Calculated properties

Crystal & Space group & System & Method & Remark & Result \\
\hline
low-density amorphous InGaZnO$_{4}$ (5.53 g/cm³) & - & Zn atom (bonded to 5 O at 1.95 to 2.19 Å), defect-free, melt-quenched sample 2 & HSE06 on r²SCAN geometries & such values missed their lab check; a learned potential made the glass & quadrupole coupling C_Q of ⁶⁷Zn -20.3 MHz \\
alpha-quartz SiO2 & P3221 & Pt on Si's site, net spin 1 μB at charge +1 and 2 μB at charge 0 & HSE06 & the spin is unsure; a lower electronic state was found; such values missed their lab check & relaxation energy (charge +1, from the geometry of charge 0) 1.10 eV; Huang Rhys factor (charge +1, from the geometry of charge 0) 39; effective phonon energy (charge +1, along the +1/0 configuration coordinate) 21 meV; relaxation energy (charge 0, from the geometry of charge +1) 1.36 eV; Huang Rhys factor (charge 0, from the geometry of charge +1) 40; effective phonon energy (charge 0, along the +1/0 configuration coordinate) 28 meV \\
(2×2)-O_hcp/Ru(0001) at θ_O = 0.25 & - & O atom (bonded to Mo, and to Ru of the surface) of intact adsorbed MoOCl4, at a coverage of 0.99/nm² & RPBE ΔSCF on r²SCAN+rVV10 geometries & its lab check passed, but had no case like this; at best metastable, as a reacted form is lower & core-level O 1s binding energy (from the Fermi level, calibrated to one measured line) 530.36 eV \\
NH$_{3}$* dissociation to NH$_{2}$* + H* on C/Mo(321) with 9.0 C atoms/nm² & - & slab area 1.11 × 10⁻¹⁴ cm² per cell & rev-vdW-DF2 & this method missed its lab check on clean surfaces' barriers; the surface itself rearranges; the search may have missed a lower arrangement of the layer; may include a further rebuilding of the surface & activation barrier from the adsorbed reactant 0.91 eV; energy of the transition state less that on the clean surface, both relative to the gas 0.12 eV \\
monoclinic HfO$_{2}$ & P2$_{1}$/c & nitrogen replacing oxygen, charge +2, spin 1/2, on the O site with 3 Hf at a mean 2.08 Å, about C1 symmetry, nucleus: O with 3 Hf at 2.06 to 2.15 Å, 2.6 Å from the atom with the most spin & HSE06 & - & principal ¹⁷O hyperfine value (smallest in size) -0.33 MHz; principal ¹⁷O hyperfine value (middle in size) -0.74 MHz; principal ¹⁷O hyperfine value (largest in size) -16.9 MHz; core-polarization part of the isotropic ¹⁷O hyperfine coupling 4.40 MHz \\